| crystal | system | theory | remark | height of the crossing point above the initial-state minimum in the configuration coordinate diagram, hole capture at q = +2 [eV] | Marcus barrier for hole capture in charge state +2 [eV] |
|---|---|---|---|---|---|
| monoclinic HfO$_2$ | Os$_{\mathrm{Hf}}$, net magnetization 1 μB (q = +3), 2 μB (q = +2) | DD-r2SCAN | the host also self-traps holes; such barriers missed their lab check, and real ones can be far lower | 0.01 | 0.01 |